First-principles data

We ran RPBE on diffusion of the pair of substitutional S and a vacancy on Al sites along the coincidence interface of Al3Sc(111) with N-terminated TiN(111) (1:4 heterointerface supercell, azimuthal angle 0°, misfit strain of -3.4% and -3.4% accommodated in TiN) (remark: the same calculation in r2SCAN missed its lab check; an idealized interface) and found that its migration barrier (along [10-1]) is 1.48 eV, its migration barrier (along [-12-1]) is 1.48 eV, its migration barrier in the easiest direction minus the bulk's is 0.25 eV and its migration barrier in the easiest direction minus the bulk's, plus the segregation energy is -0.48 eV.
We ran HSE06 on r²SCAN geometries on a Ga atom (bonded to 5 O at 1.85 to 2.02 Å) in amorphous In-Ga-Zn oxide (In:Ga:Zn = 2:3:1) (defect-free, quenched sample 3) (remark: such values missed their lab check; a learned potential made the glass) and found that its quadrupole coupling C_Q of ⁷¹Ga is -12.3 MHz.